Simulation summary

1. HfZrO$_4$ (HZO) in Pc, #7, V$_\text{O}$–W$_\text{Hf}$, polar orthorhombic phase, Hf and Zr in alternate (001) planes, charge -1, spin 1/2, on the O site with 1 Hf and 2 Zr at a mean 2.11 Å, about C1 symmetry, nucleus: W with 5 O at 2.02 to 2.28 Å and 1 Zr at 2.81 Å, part of the defect and with the most spin: DFT-HSE06 (remark: this charge is never the stable one; the ground state is unsure) net spin within the atom's Voronoi cell 0.838 electrons, N$_s$↑ − N$_s$↓ in the atom's PAW sphere 0.055 electrons, spin-up minus spin-down p occupation in the atom's PAW sphere 0.001 electrons, d-projected spin magnetization within the atom's PAW sphere 0.741 electrons
2. diamond cubic Si in Fd-3m, Ge on Si's site next to S on Si's site, charge +1, spin 1/2, about C3v symmetry, nucleus: Si with 4 Si at 2.35 to 2.36 Å, 3.65 Å from the atom with the most spin, mean of 3 alike: PBEsol on HSE06 geometries net spin within the atom's Voronoi cell 0.020 electrons
3. C-type yttria, Al$_\text{Y}$ center, charge -1, spin 1/2, on the Y site with 6 O at a mean 2.28 Å, about C1 symmetry, nucleus: O with 4 Y at 2.21 to 2.28 Å, 4.14 Å from the atom with the most spin: r2SCAN on HSE06 geometries net spin within the atom's Voronoi cell 0.062 electrons
4. hexagonal germania, Hf$_\text{Ge}$–Hf$_\text{Ge}$, charge +1, spin 1/2, about C1 symmetry, nucleus: Ge with 4 O at 1.73 to 1.74 Å, 3.36 Å from the atom with the most spin: DD-PBE0 on HSE06 geometries (remark: a lower, rearranged state exists) net spin within the atom's Voronoi cell -0.001 electrons
5. monoclinic HfO2 in P21/c, C on O's site next to Zr on Hf's site, charge +1, spin 1/2, on the O site with 3 Hf at a mean 2.08 Å, about C1 symmetry, nucleus: Hf with 6 O at 2.07 to 2.25 Å and 1 C at 2.21 Å, 2.21 Å from the atom with the most spin: PBEsol on HSE06 geometries net spin within the atom's Voronoi cell 0.022 electrons
6. monoclinic zirconium dioxide in P2$_1$/c, #14, Ta$_\text{Zr}$–N$_\text{O}$, charge -1, spin 1/2, on the O site with 4 Zr at a mean 2.21 Å, about C1 symmetry, nucleus: Ta with 6 O at 2.06 to 2.26 Å and 1 N at 2.11 Å, part of the defect and with the most spin: PBEsol on HSE06 geometries net spin within the atom's Voronoi cell 0.410 electrons
7. sapphire (aluminum oxide), Y$_\text{Al}$–Cl$_\text{O}$, charge 0, spin 1/2, about C1 symmetry, nucleus: Y with 8 O at 2.09 to 3.07 Å and 1 Cl at 2.44 Å, part of the defect and with the most spin: PBEsol on HSE06 geometries (remark: this charge is never the stable one) net spin within the atom's Voronoi cell 0.247 electrons
8. A-lanthana, Y$_\text{La}$–Y$_\text{La}$, charge -1, spin 1/2, about C1 symmetry, nucleus: La with 7 O at 2.35 to 2.89 Å, with the most spin: DD-PBE0 on HSE06 geometries (remark: the defect's images may have set the spin's place) net spin within the atom's Voronoi cell 0.102 electrons
9. C in Fd-3m, Cr on C's site, charge 0, spin 1, about Td symmetry, nucleus: C with 4 C at 1.54 Å, 3.56 Å from the atom with the most spin, mean of 6 alike: r2SCAN on HSE06 geometries net spin within the atom's Voronoi cell 0.000 electrons
10. low quartz (silicon dioxide), K$_\text{i}$–B$_\text{Si}$, charge +1, spin 1/2, about C1 symmetry, nucleus: Si with 4 O at 1.59 to 1.65 Å, 1.65 Å from the atom with the most spin: DD-PBE0 on HSE06 geometries net spin within the atom's Voronoi cell -0.004 electrons
11. 4H-SiC in P63mc, Mg on Si's site next to P on C's site, 4H polytype, charge +2, spin 3/2, on the quasi-cubic site of C and the quasi-cubic site of Si, about C3v symmetry, nucleus: P with 3 Si at 2.17 Å and 1 Mg at 2.39 Å, part of the defect, 3.18 Å from the atom with the most spin: r2SCAN on HSE06 geometries net spin within the atom's Voronoi cell 0.202 electrons
12. beta-gallium(III) oxide in C2/m, #12, Bi$_\text{Ga}$ center, charge +1, spin 1/2, on the Ga site with 6 O at a mean 2.00 Å, about Cs symmetry, nucleus: O with 3 Ga at 1.89 to 2.13 Å and 1 Bi at 2.20 Å, 2.2 Å from the atom with the most spin: r2SCAN on HSE06 geometries net spin within the atom's Voronoi cell 0.100 electrons
13. zinc-blende indium(III) phosphide in F-43m, #216, H$_\text{i}$–N$_\text{P}$, charge 0, spin 1/2, about C3v symmetry, nucleus: P with 4 In at 2.56 to 2.59 Å, 4.92 Å from the atom with the most spin, mean of 6 alike: r2SCAN on HSE06 geometries net spin within the atom's Voronoi cell 0.006 electrons
14. wurtzite AlN in P63mc, Be on Al's site next to a vacancy of N, charge -1, spin 1/2, about Cs symmetry, nucleus: Al with 3 N at 1.92 to 1.96 Å, 2.98 Å from the atom with the most spin, mean of 2 alike: DD-PBE0 on HSE06 geometries net spin within the atom's Voronoi cell 0.157 electrons
15. β-silicon nitride in P6$_3$/m, #176, Al$_\text{Si}$–Al$_\text{Si}$, charge -1, spin 1/2, about Cs symmetry, nucleus: Si with 4 N at 1.69 to 1.75 Å, 3.43 Å from the atom with the most spin, mean of 4 alike: PBEsol on HSE06 geometries net spin within the atom's Voronoi cell 0.001 electrons
16. diamond-cubic germanium in Fd-3m, #227, H$_\text{i}$–Si$_\text{Ge}$, at the measured lattice, charge 0, spin 1/2, about C3v symmetry, nucleus: Ge with 4 Ge at 2.44 to 2.45 Å, 7.66 Å from the atom with the most spin, mean of 3 alike: DD-PBE0 on HSE06 geometries (remark: this charge is never the stable one; probably depends on the cell's size) net spin within the atom's Voronoi cell 0.007 electrons
17. zinc-blende gallium(III) phosphide, H$_\text{i}$–Mg$_\text{Ga}$, charge -1, spin 1/2, about Cs symmetry, nucleus: P with 4 Ga at 2.35 to 2.37 Å, 2.37 Å from the atom with the most spin: DFT-HSE06 (remark: this charge is never the stable one) net spin within the atom's Voronoi cell 0.065 electrons, N$_s$↑ − N$_s$↓ in the atom's PAW sphere 0.008 electrons, spin-up minus spin-down p occupation in the atom's PAW sphere 0.023 electrons, d-projected spin magnetization within the atom's PAW sphere 0.004 electrons
18. HfSiO4 in I41/amd, Al on Si's site next to Ti on Hf's site, charge +2, spin 3/2, about C1 symmetry, nucleus: Si with 4 O at 1.60 to 1.66 Å, 3.52 Å from the atom with the most spin: DD-PBE0 on HSE06 geometries net spin within the atom's Voronoi cell -0.010 electrons